Crystal  Space group  Functional  Result
RaSr₂Se₃  P3̄m1, No. 164  PET-MAD-S 1.6 (machine-learned potential)  elastic modulus C44 32.51 GPa; Hill-averaged Poisson ratio 0.237; polycrystalline longitudinal sound velocity 3.757 km/s; vt (polycrystal) 2.206 km/s; θD from elastic constants 225.2 K
Cs₂SeI₄  I4/mmm, No. 139  PET-MAD-S 1.6 (machine-learned potential)  elastic modulus C44 5.98 GPa; Hill-averaged Poisson ratio 0.247; polycrystalline longitudinal sound velocity 1.898 km/s; vt (polycrystal) 1.101 km/s; θD from elastic constants 97.60 K
Hg₂Zn₃S₄Se  R3m, No. 160  Stillinger-Weber (force field)  elastic modulus C44 23.89 GPa; Hill-averaged Poisson ratio 0.345; polycrystalline longitudinal sound velocity 4.468 km/s; vt (polycrystal) 2.172 km/s; θD from elastic constants 257.7 K
GeBi₂Se₄  R3m, No. 160  DFT-LDA  elastic modulus C44 8.34 GPa; Hill-averaged Poisson ratio 0.325
Pb4CdTeSe4  I4/m  GFN1-xTB (tight binding)  elastic modulus C44 13.70 GPa; frequency of the highest optical mode at Γ in the computed cell 179.4 cm-1; Hill-averaged Poisson ratio 0.287; polycrystalline longitudinal sound velocity 3.254 km/s; vt (polycrystal) 1.779 km/s; θD from elastic constants 197.3 K
Hf₅Zn  P6̄2m, No. 189  PET-MAD-S 1.6 (machine-learned potential)  elastic modulus C44 43.21 GPa; Hill-averaged Poisson ratio 0.297; polycrystalline longitudinal sound velocity 3.418 km/s; vt (polycrystal) 1.837 km/s; θD from elastic constants 221.5 K
LaScCu2O4  P-3m1  SevenNet-l3i5+D3(BJ) (machine-learned potential)  elastic modulus C44 6.56 GPa; Hill-averaged Poisson ratio 0.410; polycrystalline longitudinal sound velocity 5.148 km/s; vt (polycrystal) 2.013 km/s; θD from elastic constants 272.9 K
In₃Ga₃Sb₅As  P3m1, No. 156  PET-OMat-S (machine-learned potential)  elastic modulus C44 20.16 GPa; Hill-averaged Poisson ratio 0.265; Vickers hardness predicted by an empirical model 3.349 GPa; polycrystalline longitudinal sound velocity 3.607 km/s; vt (polycrystal) 2.040 km/s; θD from elastic constants 212.5 K